DFT results

crystal	space group	system	theory	remark	charge transition level ε(+1/0) at the dislocation core, relative to the bulk VBM [eV]	charge transition level ε(0/-1) at the dislocation core, relative to the bulk VBM [eV]	charge transition level ε(+1/-1) in the bulk, relative to the VBM [eV]
Si	Fd-3m	B interstitial at the 30° Shockley partial dislocation, Burgers vector 1/6⟨112⟩, line along ⟨110⟩, glide plane (111), core structure: glide set, with its core atoms paired along the line, one defect per 15.4 Å of line	DFT (r2SCAN)	not checked against measurements	0.20	0.44	0.64